Computed values

- bulk crystalline FeF3 (R-3c), etch reaction FeF3(s) + Hhfac(g) → FeF2(hfac)(g) + HF(g): rev-vdW-DF2//r²SCAN+rVV10 (remark: only r2SCAN+rVV10 has a lab check's verdict) overall reaction energy per atom removed 1.54 eV
- bulk HfF4 (C2/c), etch reaction HfF4(s) + 3 Hdmae(g) → HfF(dmae)3(g) + 3 HF(g) (dmae = 2-dimethylaminoethoxide): rev-vdW-DF2//r²SCAN+rVV10 (remark: only r2SCAN+rVV10 has a lab check's verdict) overall reaction energy per atom removed 2.05 eV
- α-AlF3(01-12) with a single AlF3 ad-unit, reaction Al* + 3 F* + 3 CF3COOH(g) → Al(CF3COO)3(g) + 3 HF(g) at the added Al atom (originally bonded to 5 F), 1.92 nm² cell: r²SCAN+rVV10 (remark: this method missed its lab check on which materials etch) overall reaction energy per atom removed 3.44 eV
- fluorinated (110)-oriented rutile SnO2 with a surface fluorine concentration of 9.3 atoms nm⁻², reaction Sn* + 4 F* + 2 pyridine(g) → Sn vacancy + SnF4(py)2(g) (py = pyridine) at a top Sn atom (originally bonded to 5 O and 1 F), 1.29 nm² cell: ωB97M-V//r²SCAN+rVV10 (remark: not checked against measurements; sensitive to the slab's thickness) overall reaction energy per atom removed 3.36 eV
- bare CaO(100), reaction Ca* + 2 Hhfac(g) → Ca vacancy holding 2 H + Ca(hfac)2(g) at a top Ca atom (originally bonded to 5 O), 1.37 nm² cell: ωB97M-V//r²SCAN+rVV10 (remark: r2SCAN+rVV10 missed its lab check on which materials etch) overall reaction energy per atom removed -1.03 eV
- clean Y2O3(111) slab with the bixbyite structure, reaction Y* + 3 HCl(g) + 2 CH3CN(g) → Y vacancy holding 3 H + YCl3(CH3CN)2(g) at a top Y atom (originally bonded to 5 O), 1.94 nm² cell: RPBE//r²SCAN+rVV10 (remark: not checked against measurements) overall reaction energy per atom removed -2.37 eV
- GaF3(01-12) with an extra GaF3 formula unit, reaction Ga* + 3 F* + SiI4(g) → GaF2I(g) + SiFI3(g) at the added Ga atom (originally bonded to 6 F), 2.01 nm² cell: HSE06-D3(BJ)//r²SCAN+rVV10 (remark: r2SCAN+rVV10 missed its lab check on which materials etch) overall reaction energy per atom removed 1.39 eV
- fluorinated MgO(111), with 13.1 F per nm², reaction Mg* + 2 F* + HCl(g) → Mg vacancy + MgFCl(g) + HF(g) at a top Mg atom (originally bonded to 3 O and 3 F), 1.22 nm² cell: r²SCAN+rVV10 (remark: this method missed its lab check on which materials etch) overall reaction energy per atom removed 6.94 eV
- bulk crystalline PdCl2 (Pnnm), etch reaction PdCl2(s) + HI(g) → PdClI(g) + HCl(g): RPBE//r²SCAN+rVV10 (remark: only r2SCAN+rVV10 has a lab check's verdict; another spin state is close in energy) overall reaction energy per atom removed 0.86 eV
- ScF3(100) surface at a six-coordinate site, reaction Sc* + 3 F* + 3 CH3OH(g) → Sc vacancy + Sc(OCH3)3(g) + 3 HF(g) at a top Sc atom (originally bonded to 6 F), 1.62 nm² cell: r²SCAN+rVV10 (remark: this method missed its lab check on which materials etch; includes a rearrangement of the surface; the vacancy's form may be peculiar to r2SCAN+rVV10) overall reaction energy per atom removed 6.19 eV
- beta-PbF2 (111), reaction Pb* + 2 F* + Zn(C2H5)2(g) → Pb vacancy + PbF(C2H5)(g) + ZnF(C2H5)(g) at a top Pb atom (originally bonded to 7 F), 1.35 nm² cell: r²SCAN+rVV10 (remark: this method missed its lab check on which materials etch; may include a rearrangement of the surface; the vacancy's form may be peculiar to r2SCAN+rVV10) overall reaction energy per atom removed 3.17 eV
- fluorinated (0001)-oriented alpha-phase Al2O3, fluorine areal density 15.3×10¹⁴ cm⁻², reaction Al* + 3 F* + 3 Hdmae(g) → Al vacancy + Al(dmae)3(g) + 3 HF(g) (dmae = 2-dimethylaminoethoxide) at a top Al atom (originally bonded to 3 O and 3 F), 1.37 nm² cell: rev-vdW-DF2//r²SCAN+rVV10 (remark: r2SCAN+rVV10 missed its lab check on which materials etch) overall reaction energy per atom removed 3.92 eV